With PBE, we obtain for a freestanding sheet of Al<sub>5</sub>In<sub>3</sub>Ga<sub>4</sub>Te<sub>2</sub>Se<sub>10</sub> (remark: doubtful: it includes the strain energy of another functional's geometry) an enthalpy of mixing from the two-dimensional end members In<sub>4</sub>Ga<sub>2</sub>TeSe<sub>5</sub> and Al<sub>4</sub>Ga<sub>2</sub>TeSe<sub>5</sub> of the same structure type of -0.146 meV/atom.
With PBEsol+D3, we obtain for the (11-20) face of rhombohedral ordered Mg<sub>0.75</sub>Zn<sub>0.25</sub>S (#166) (7.3 Å film) an electron affinity of 3.35 eV.
With RPBE, we obtain for the (010) face of orthorhombic TiNbGe<sub>2</sub> (#65) (4.7 Å film) (remark: doubtful: it includes the strain energy of another functional's geometry) a surface energy per unit area of 0.83 J/m².
With PBEsol, we obtain for Ga incorporated on the Pb sublattice (Ga<sub>Pb</sub>) in macedonite (PbTiO<sub>3</sub>) (25% Ga) (remark: doubtful) a highest spin magnetic moment among all atomic sites of 0.363 Bohr magnetons.
With LDA, we obtain for the (11-20) face of trigonal Sn<sub>2</sub>CGe (#156) (5.9 Å film) a theoretical VBM–CBM gap of 0.00 eV.
With PBEsol, we obtain for Y incorporated on the Ca sublattice (Y<sub>Ca</sub>) (next to 1 Ge and 3 Si) in orthorhombic Sr<sub>2</sub>Ca<sub>2</sub>SiGe (#31) (1 in 8) (remark: doubtful) a net spin magnetisation per cell of 0.204 Bohr magnetons and a highest spin magnetic moment among all atomic sites of 0.018 Bohr magnetons.
With PBEsol, we obtain for the (11-20) surface of YZnPO (R-3m) (7.7 Å film) an electron affinity of 2.83 eV.
Calculations on the (110) face of antifluorite Na<sub>2</sub>Te (12.9 Å film) with PBE yield a surface energy per unit area of 0.27 J/m².
With rev-vdW-DF2, we obtain for the (100) face of tetragonal PtGe<sub>4</sub> (#125) (12.0 Å film) a work function of 4.63 eV.
Calculations on TiTaC2 (R-3m) with r2SCAN+SOC yield a density of states N(E) averaged over approximately E<sub>F</sub> ± 0.4 eV of 0.277 states/eV per atom.
Calculations on the (11-20) face of rhombohedral ordered Cd<sub>0.5</sub>Zn<sub>0.5</sub>Te (#160) (4.5 Å film) with PBE0@PBE yield an electron affinity of 2.75 eV.
Calculations on neutral Al on the Ga site (Al<sub>Ga</sub>) in trigonal GaAlB<sub>4</sub>N<sub>6</sub> (#156) (48-atom cell, from the pure elements) with LDA (remark: doubtful: it includes the strain energy of another functional's geometry) yield an E<sub>f</sub> of -2.05 eV.
With PBE, we obtain for the (11-20) face of trigonal ordered Mg<sub>0.5</sub>Zn<sub>0.5</sub>Se (#156) (6.2 Å film) a theoretical VBM–CBM gap of 2.45 eV.
With PET-OMat-S (machine-learned potential), we obtain for Fe incorporated on the Pd sublattice (Fe<sub>Pd</sub>) in monoclinic ThPd<sub>4</sub>Al<sub>8</sub> (#12) (1 in 8) an energy of substitution of 1.06 eV.
Calculations on the (110) face of cubic CaMgGe (#216) (4.8 Å film) with WC yield a theoretical smallest valence-to-conduction band gap at the same k-point of 0.958 eV.
Calculations on tetragonal CuCoMnNi (#99) with PBE yield a density of states N(E) averaged over approximately E<sub>F</sub> ± 0.4 eV of 0.987 states/eV per atom, a spin polarization near the Fermi level of 14.17 % and a highest spin magnetic moment among all atomic sites of 2.580 Bohr magnetons.